Computed values

Crystal	Symmetry	Case	Method	Remark	Average electron effective mass [m_0]
HfSn$_3$O$_8$	R$\bar{3}$m, no. 166	-	PBE	-	0.36
ordered SnS$_{1.5}$Se$_{0.5}$	P3m1, no. 156	-0.5% equibiaxial strain in (0001)	optB88-vdW	-	0.35
Sr$_2$GaNbO$_6$	P4/mmm, no. 123	-	SCAN	doubtful	0.42
ordered Mg$_{0.25}$Cd$_{0.5}$Hg$_{0.25}$S	Cm, no. 8	-	PBEsol	-	0.13